First-principles data

Al4AgCaGe2 (R-3m) by PET-OMat-S (machine-learned potential) -> lowest optical phonon frequency at Γ (imaginary shown as negative) 55.54 cm-1
FrK2AgAu2As2 (C2/m) by PET-MAD-S 1.6+D3(BJ) (machine-learned potential) -> formation energy per atom -0.52 eV per atom